DFT results

* SiC$_{2}$N$_{4}$ (Pn-3m), B substituting for C (BC), 1/8 substitution: PBE lattice constant a 6.674 Å, mean distance from the doped site to its 2 nearest neighbours 1.309 Å, change in volume per atom -0.747 %
* In2O3 (C2/m), (100) surface, 19.3 Å film: PBE ionization potential 6.49 eV [lab value: In2O3 (Ia-3): ionisation energy 8.15 eV]
* GaIn$_{3}$N$_{4}$ (P-43m), neutral Ga vacancy defect (VGa), 32-atom simulation cell: r2SCAN net spin moment of the cell 3 μB, largest spin moment on one atom 0.539 μB
* In5GaSe6 (Cm), sheet, 2 layers: HSE06@PBE computed band gap 1.64 eV
* Si$_{3}$CGe$_{2}$ (Cm), neutral Ge interstitial (Ge$_{\mathrm{i}}$), vs. pure elements, 36 atoms/cell: r2SCAN (remark: doubtful: it includes the strain energy of another functional's geometry) defect formation energy 2.56 eV
* CdHfO$_{3}$ (R3c), (11-20) surface plane, 5.5 Å thick: PBEsol ionization potential 6.00 eV
* MgZnF$_{4}$, film with its surfaces parallel to the (100) planes, approximately 13 Å in thickness, {110}-oriented with respect to the parent tetragonal axes: PBE electron affinity 4.67 eV
* Al$_{3}$NPAs (P3m1), (11-20) surface plane, 5.5 Å thick: r2SCAN surface energy 0.66 J/m²
* AuSb2 (Pa-3): PBE lattice constant a 6.777 Å [lab value: a = 6.659 Å (aurostibite)]
* Na$_{3}$LiBr$_{2}$Cl$_{2}$ (Cmm2): PET-OMat-S (machine-learned potential) shear modulus (Hill average) 3.59 GPa, Young's modulus (Hill average) 10.03 GPa, highest zone-centre vibration of the computed cell 291.6 cm⁻¹, energy of mixing from Na3LiBr4 and Na3LiCl4 in the P-43m structure 2.778 meV/atom, Poisson's ratio (Hill average) 0.399, longitudinal speed of sound in a polycrystal 3.189 km/s
* W$_{4}$S$_{5}$SeTe$_{2}$ (Cm), Ta substituting for W (TaW) (site 2 of 4), 25% Ta doping: r2SCAN+D3(BJ) lattice constant a 26.18 Å, lattice constant b 3.320 Å, lattice constant c 5.739 Å, mean distance from the doped site to its 6 nearest neighbours 2.479 Å, change in volume per atom 1.545 %
* GaInO3 (R3c), Pb substituting for In, 12.5% Pb: PBEsol (remark: doubtful) computed widest gap near the Fermi level 0.730 eV [lab value: undoped GaInO3 (β-Ga2O3 type, C2/m): band gap 3.3 eV (approximate)]